Calculated properties

We ran transition-state theory on r2SCAN+rVV10 on the reaction Si-H* + Ru(EtCp)2 → Si-Ru(EtCp)* + EtCpH (Ru(EtCp)2 = bis(ethylcyclopentadienyl)ruthenium) on (0001)-oriented β-Si3N4 surface exposing 6.0 Si-H sites/nm² and 6.0 NH sites/nm² (1.50 nm² periodic slab, gas held at 10 Pa) (remark: this method missed its lab check on sticking probabilities) and found that its common logarithm of the net per-site reaction rate in s⁻¹ at 150 °C, competition from other reactions ignored is -24.4, its common logarithm of the net per-site reaction rate in s⁻¹ at 250 °C, competition from other reactions ignored is -19.9, its common logarithm of the net per-site reaction rate in s⁻¹ at 350 °C, competition from other reactions ignored is -16.8 and its common logarithm of the net per-site reaction rate in s⁻¹ at 450 °C, competition from other reactions ignored is -14.6.